We ran optB88-vdW//rev-vdW-DF2 on the reaction Hf(CH3O)(MeCp)2(CH3)(g) + 2 SiH4(g) → HfSi2(s) + cyclo[C(CH2)CHCHCHCH](g) + 7/2 C2H2(g) + CO(g) + 15/2 H2(g) (remark: this method missed its lab check, putting depositions too far uphill) and found that its electronic reaction energy ΔE_r is 13.07 eV, its thermodynamic driving force as ΔG of reaction at 200 °C, each gas at 1 bar is 5.36 eV, its thermodynamic driving force as ΔG of reaction at 300 °C, each gas at 1 bar is 4.01 eV and its thermodynamic driving force as ΔG of reaction at 400 °C, each gas at 1 bar is 2.65 eV.
We ran RPBE//rev-vdW-DF2 on the reaction 2 NiCp(NO)(g) + 3 Al(CH3)3(g) → Ni2Al3(s) + 2 CpH(g) + HCN(g) + 2 CO(g) + 1/2 N2(g) + 6 CH4(g) (remark: this method missed its lab check, putting depositions too far uphill) and found that its electronic reaction energy ΔE_r is -6.05 eV, its thermodynamic driving force as ΔG of reaction at 200 °C, each gas at 1 bar is -9.52 eV, its thermodynamic driving force as ΔG of reaction at 300 °C, each gas at 1 bar is -10.21 eV and its thermodynamic driving force as ΔG of reaction at 400 °C, each gas at 1 bar is -10.87 eV.
When the reaction Ni(iPr-dad)2(g) + 19 O2(g) → Ni(s) + 12 CO2(g) + 4 HCN(g) + 14 H2O(g) (iPr-dad: 1,4-diisopropyl-1,4-diazabutadiene) is calculated with rev-vdW-DF2 (remark: this method missed its lab check, putting depositions too far uphill), the electronic reaction energy ΔE_r is -71.27 eV, the thermodynamic driving force as ΔG of reaction at 200 °C, each gas at 1 bar is -78.54 eV, the thermodynamic driving force as ΔG of reaction at 300 °C, each gas at 1 bar is -80.03 eV and the thermodynamic driving force as ΔG of reaction at 400 °C, each gas at 1 bar is -81.53 eV.
We ran optB88-vdW//rev-vdW-DF2 on the reaction 2 RuCl4(g) + 11 AlH(CH3)2(g) → Ru2Al3(s) + 8 AlH(CH3)Cl(g) + 3/2 H2(g) + 14 CH3(g) (remark: this method missed its lab check, putting depositions too far uphill) and found that its electronic reaction energy ΔE_r is 7.43 eV, its thermodynamic driving force as ΔG of reaction at 200 °C, each gas at 1 bar is 0.11 eV, its thermodynamic driving force as ΔG of reaction at 300 °C, each gas at 1 bar is -1.20 eV and its thermodynamic driving force as ΔG of reaction at 400 °C, each gas at 1 bar is -2.48 eV.
We ran RPBE//rev-vdW-DF2 on the reaction Ir(hfac)(CO)2(g) + 4 CH3CH(CH3)OH(g) → Ir(s) + 4 CH3C(CH3)O(g) + 3/2 C2H2(g) + 4 CO(g) + 6 HF(g) (hfac: hexafluoroacetylacetonate) (remark: this method missed its lab check, putting depositions too far uphill) and found that its electronic reaction energy ΔE_r is 4.45 eV, its thermodynamic driving force as ΔG of reaction at 200 °C, each gas at 1 bar is -4.51 eV, its thermodynamic driving force as ΔG of reaction at 300 °C, each gas at 1 bar is -6.18 eV and its thermodynamic driving force as ΔG of reaction at 400 °C, each gas at 1 bar is -7.85 eV.
We ran RPBE//rev-vdW-DF2 on the reaction Mo(C6H6)2(g) + 12 O2(g) → Mo(s) + 12 CO2(g) + 6 H2(g) (remark: this method missed its lab check, putting depositions too far uphill) and found that its electronic reaction energy ΔE_r is -48.26 eV, its thermodynamic driving force as ΔG of reaction at 200 °C, each gas at 1 bar is -51.63 eV, its thermodynamic driving force as ΔG of reaction at 300 °C, each gas at 1 bar is -52.19 eV and its thermodynamic driving force as ΔG of reaction at 400 °C, each gas at 1 bar is -52.78 eV.
When the reaction W((CH3)3CN)2(N(CH3)2)2(g) + 2 SiCl4(g) + 5 H2(g) → WSi2(s) + 2 CH3C(CH2)CH3(g) + 2 CH3NCH2(g) + 8 HCl(g) + 2 NH3(g) is calculated with r²SCAN+rVV10//rev-vdW-DF2 (remark: this method missed its lab check, putting depositions too far uphill), the electronic reaction energy ΔE_r is 8.07 eV, the thermodynamic driving force as ΔG of reaction at 200 °C, each gas at 1 bar is 3.20 eV, the thermodynamic driving force as ΔG of reaction at 300 °C, each gas at 1 bar is 2.21 eV and the thermodynamic driving force as ΔG of reaction at 400 °C, each gas at 1 bar is 1.23 eV.
We ran rev-vdW-DF2 on the reaction 1.085 W(s) + O3(g) → 0.06383 W17O47(s) (remark: not checked against measurements) and found that its electronic reaction energy ΔE_r is -10.59 eV, its thermodynamic driving force as ΔG of reaction at 200 °C, each gas at 1 bar is -9.59 eV, its thermodynamic driving force as ΔG of reaction at 300 °C, each gas at 1 bar is -9.39 eV and its thermodynamic driving force as ΔG of reaction at 400 °C, each gas at 1 bar is -9.20 eV.
We ran RPBE//rev-vdW-DF2 on the reaction TiCpCl3(g) + 3/2 Si2H6(g) → TiSi2(s) + CpH(g) + SiCl2(g) + 7/2 H2(g) + HCl(g) (remark: this method missed its lab check, putting depositions too far uphill) and found that its electronic reaction energy ΔE_r is 2.58 eV, its thermodynamic driving force as ΔG of reaction at 200 °C, each gas at 1 bar is 0.19 eV, its thermodynamic driving force as ΔG of reaction at 300 °C, each gas at 1 bar is -0.27 eV and its thermodynamic driving force as ΔG of reaction at 400 °C, each gas at 1 bar is -0.73 eV.
We ran rev-vdW-DF2 on the reaction 5 MoO2Cl2(g) + 11/2 SiH3CH3(g) → Mo5Si3(s) + 5/2 SiCl4(g) + 11/2 CO(g) + 33/2 H2(g) + 9/4 O2(g) (remark: this method missed its lab check, putting depositions too far uphill) and found that its electronic reaction energy ΔE_r is 15.69 eV, its thermodynamic driving force as ΔG of reaction at 200 °C, each gas at 1 bar is 4.99 eV, its thermodynamic driving force as ΔG of reaction at 300 °C, each gas at 1 bar is 3.18 eV and its thermodynamic driving force as ΔG of reaction at 400 °C, each gas at 1 bar is 1.34 eV.
When the reaction 5 TiF₄(g) + 16 Si₂Cl₆(g) -> Ti₅Si₃(s) + 19 SiCl₄(g) + 10 SiCl₂F₂(g), per formula unit of Ti₅Si₃ is calculated with optB88-vdW//rev-vdW-DF2 (remark: this method missed its lab check, putting depositions too far uphill), the electronic reaction energy ΔE_r is -2.53 eV, the thermodynamic driving force as ΔG of reaction at 200 °C, each gas at 1 bar is -6.80 eV, the thermodynamic driving force as ΔG of reaction at 300 °C, each gas at 1 bar is -7.59 eV and the thermodynamic driving force as ΔG of reaction at 400 °C, each gas at 1 bar is -8.35 eV.
When the reaction Pt(CH3)2(CO)2(g) + 7/2 O2(g) → Pt(s) + 2 CO2(g) + 2 CO(g) + 3 H2O(g) is calculated with r²SCAN+rVV10//rev-vdW-DF2 (remark: this method missed its lab check, putting depositions too far uphill), the electronic reaction energy ΔE_r is -13.60 eV, the thermodynamic driving force as ΔG of reaction at 200 °C, each gas at 1 bar is -14.99 eV, the thermodynamic driving force as ΔG of reaction at 300 °C, each gas at 1 bar is -15.28 eV and the thermodynamic driving force as ΔG of reaction at 400 °C, each gas at 1 bar is -15.57 eV.
When the reaction 3 MoBr4(g) + 5 SiH3CH3(g) → Mo3Si(s) + 4 SiHBr3(g) + 11/2 H2(g) + 5 CH3(g) is calculated with r²SCAN+rVV10//rev-vdW-DF2 (remark: this method missed its lab check, putting depositions too far uphill), the electronic reaction energy ΔE_r is 2.95 eV, the thermodynamic driving force as ΔG of reaction at 200 °C, each gas at 1 bar is -1.20 eV, the thermodynamic driving force as ΔG of reaction at 300 °C, each gas at 1 bar is -1.92 eV and the thermodynamic driving force as ΔG of reaction at 400 °C, each gas at 1 bar is -2.64 eV.
We ran rev-vdW-DF2 on the reaction 3 HfCl4(g) + 9/2 N2H4(g) → Hf3N4(s) + 3/2 N2(g) + 12 HCl(g) + 2 NH3(g) (remark: this method missed its lab check, putting depositions too far uphill) and found that its electronic reaction energy ΔE_r is 2.03 eV, its thermodynamic driving force as ΔG of reaction at 200 °C, each gas at 1 bar is -4.01 eV, its thermodynamic driving force as ΔG of reaction at 300 °C, each gas at 1 bar is -4.95 eV and its thermodynamic driving force as ΔG of reaction at 400 °C, each gas at 1 bar is -5.92 eV.
We ran RPBE//rev-vdW-DF2 on the reaction Ru(hfac)2(CO)2(g) + 6 (CH3)2NNH2(g) → Ru(s) + 6 CH3NCH2(g) + 6 HCN(g) + 6 CO(g) + H2(g) + 12 HF(g) (hfac: hexafluoroacetylacetonate) (remark: this method missed its lab check, putting depositions too far uphill) and found that its electronic reaction energy ΔE_r is 5.22 eV, its thermodynamic driving force as ΔG of reaction at 200 °C, each gas at 1 bar is -15.17 eV, its thermodynamic driving force as ΔG of reaction at 300 °C, each gas at 1 bar is -18.94 eV and its thermodynamic driving force as ΔG of reaction at 400 °C, each gas at 1 bar is -22.73 eV.
We ran RPBE//rev-vdW-DF2 on the reaction RhCp(CO)2(g) + 1/2 CH3OH(g) → Rh(s) + CpH(g) + 1/2 HCHO(g) + 2 CO(g) (remark: this method missed its lab check, putting depositions too far uphill) and found that its electronic reaction energy ΔE_r is 1.89 eV, its thermodynamic driving force as ΔG of reaction at 200 °C, each gas at 1 bar is 0.36 eV, its thermodynamic driving force as ΔG of reaction at 300 °C, each gas at 1 bar is 0.08 eV and its thermodynamic driving force as ΔG of reaction at 400 °C, each gas at 1 bar is -0.19 eV.